At the DFT-PBEsol level, S$_{2}$Se$_{2}$V$_{3}$ in Cm, No. 8 shows an energy of formation of -0.94 eV/atom.
At the DFT-r2SCAN level, C$_{4}$Ca$_{2}$Fe$_{3}$Mn in C2, No. 5 (remark: doubtful: it includes the strain energy of another functional's geometry) shows an energy of formation of -0.06 eV/atom.
At the rVV10 level, F$_{8}$Ge$_{2}$Zr in C2/m, No. 12 shows an energy of formation of -2.95 eV/atom.
At the SevenNet-l3i5 (machine-learned potential) level, YScIn2N4 in P21/m shows an energy of formation of -0.77 eV/atom.